| crystal | space group | functional | result |
|---|---|---|---|
| YMg11Pt | C2/m | DFT-r2SCAN | Y 4d partial density of states at the Fermi level per eV per Y atom 1.84; Pt 5d partial density of states at the Fermi level per eV per Pt atom 0.20 |
| Zr6AuIn | Pm-3 | DFT-r2SCAN | Zr 4d partial density of states at the Fermi level per eV per Zr atom 1.02; Au 5d partial density of states at the Fermi level per eV per Au atom 0.088; In 5s partial density of states at the Fermi level per eV per In atom 0.039; In 5p partial density of states at the Fermi level per eV per In atom 0.16 |
| barium lanthanum antimonide BaLa4Sb5 | Immm, orthorhombic | r2SCAN+rVV10 | Ba 5d partial density of states at the Fermi level per eV per Ba atom 0.24; La 5d partial density of states at the Fermi level per eV per La atom 0.20; La 4f partial density of states at the Fermi level per eV per La atom 0.11; Sb 5s partial density of states at the Fermi level per eV per Sb atom 0.003; Sb 5p partial density of states at the Fermi level per eV per Sb atom 0.79 |
| sodium titanium oxide NaTi2O4 | Pnma, orthorhombic | r2SCAN+U | Ti 3d partial density of states at the Fermi level per eV per Ti atom 0.46; O 2p partial density of states at the Fermi level per eV per O atom 0.035 |
| intermetallic SrZn2Ga2 | I4/mmm, tetragonal | DFT-r2SCAN | Sr 4d partial density of states at the Fermi level per eV per Sr atom 0.47; Zn 3d partial density of states at the Fermi level per eV per Zn atom 0.012; Ga 4s partial density of states at the Fermi level per eV per Ga atom 0.061; Ga 4p partial density of states at the Fermi level per eV per Ga atom 0.40 |
| SrCaNiSi | R3m | r2SCAN+rVV10 | Sr 4d partial density of states at the Fermi level per eV per Sr atom 0.62; Ca 3d partial density of states at the Fermi level per eV per Ca atom 0.39; Ni 3d partial density of states at the Fermi level per eV per Ni atom 0.67; Si 3p partial density of states at the Fermi level per eV per Si atom 0.81 |
| intermetallic Sc8IrGa3 | P63mc, hexagonal | DFT-r2SCAN | Sc 3d partial density of states at the Fermi level per eV per Sc atom 0.13; Ir 5d partial density of states at the Fermi level per eV per Ir atom 0.024; Ga 4s partial density of states at the Fermi level per eV per Ga atom 0.003; Ga 4p partial density of states at the Fermi level per eV per Ga atom 0.038 |
| intermetallic RhPt6Sn | P4/mmm, tetragonal | DFT-r2SCAN | Rh 4d partial density of states at the Fermi level per eV per Rh atom 1.56; Pt 5d partial density of states at the Fermi level per eV per Pt atom 0.93; Sn 5s partial density of states at the Fermi level per eV per Sn atom 0.068; Sn 5p partial density of states at the Fermi level per eV per Sn atom 0.13 |
| YMnGa6 | P4/mmm | DFT-r2SCAN | Y 4d partial density of states at the Fermi level per eV per Y atom 0.25; Mn 3d partial density of states at the Fermi level per eV per Mn atom 0.38; Ga 4s partial density of states at the Fermi level per eV per Ga atom 0.030; Ga 4p partial density of states at the Fermi level per eV per Ga atom 0.14 |
| hafnium aluminum silicide HfAlSi | Cmcm, orthorhombic | DFT-r2SCAN | Hf 5d partial density of states at the Fermi level per eV per Hf atom 0.76; Al 3p partial density of states at the Fermi level per eV per Al atom 0.16; Si 3p partial density of states at the Fermi level per eV per Si atom 0.14 |
| intermetallic CaSc4Rh5 | P4/mmm, tetragonal | DFT-r2SCAN | Ca 3d partial density of states at the Fermi level per eV per Ca atom 0.21; Sc 3d partial density of states at the Fermi level per eV per Sc atom 0.23; Rh 4d partial density of states at the Fermi level per eV per Rh atom 0.17 |
| intermetallic V6GaAl | Pm-3, cubic | DFT-r2SCAN | V 3d partial density of states at the Fermi level per eV per V atom 1.03; Ga 4s partial density of states at the Fermi level per eV per Ga atom 0.021; Ga 4p partial density of states at the Fermi level per eV per Ga atom 0.27; Al 3p partial density of states at the Fermi level per eV per Al atom 0.26 |